First-principles data

* Hf2NbRu3 in P4/mmm: r²SCAN 5d orbital population per Hf atom (occupied states) 2.9, occupied Hf 5d band center relative to the Fermi level -3.42 eV, 4d orbital population per Nb atom (occupied states) 4.0, occupied Nb 4d band center relative to the Fermi level -3.45 eV, 4d orbital population per Ru atom (occupied states) 7.3, occupied Ru 4d band center relative to the Fermi level -3.31 eV
* Th5Bi3 in P63/mcm: r2SCAN+rVV10 6p orbital population per Bi atom (occupied states) 3.3, occupied Bi 6p band center relative to the Fermi level -3.20 eV
* Sm2Mn12P7 in P-6: r²SCAN 5d orbital population per Sm atom (occupied states) 2.6, occupied Sm 5d band center relative to the Fermi level -3.22 eV, 3d orbital population per Mn atom (occupied states) 5.8, occupied Mn 3d band center relative to the Fermi level -2.82 eV, 3p orbital population per P atom (occupied states) 4.0, occupied P 3p band center relative to the Fermi level -4.71 eV
* La4Y3ScTe8 in R-3m: r2SCAN+rVV10 5s orbital population per Te atom (occupied states) 1.6, occupied Te 5s band center relative to the Fermi level -12.59 eV, 5p orbital population per Te atom (occupied states) 4.4, occupied Te 5p band center relative to the Fermi level -4.32 eV